Formula  Space group  System  Theory  Result
ZrS2  #166  -  HSE06 with spin–orbit coupling  intrinsic Seebeck coefficient at 900 K with DOS scattering -420 μV/K
AlIrRuTi  #216  at T = 300 K  r2SCAN meta-GGA  wavenumber below which vibrational modes carry 50% of the heat current 92 cm-1; wavenumber below which vibrational modes carry 90% of the heat current 207 cm-1